| Crystal | Symmetry | Case | Functional | Calculated band gap [eV] | measured |
|---|---|---|---|---|---|
| bcc lithium | - | uniaxially strained by +2.4% along [001] | HSE06 hybrid DFT | 0.00 | unstrained Li (bcc, Im-3m): band gap = 0 eV (a metal, no gap) |
| SiGe | Fmmm | at 3 GPa | MS2 | 0.39 | Si0.5Ge0.5 (alloy, amorphous): optical gap = 1.45 eV (film, hydrogenated a-Si,Ge:H, about 50 at.% Ge, glow discharge, Tauc plot) |